PBE predicts that the (0001) C40 Si2Ta surface (8.8 Å film) has a surface energy σ of 2.33 J/m².
LDA predicts that the (0001) AlMoSi surface (space group P3_212) (8.8 Å film) (remark: doubtful: it includes the strain energy of another functional's geometry) has a surface energy σ of 2.50 J/m².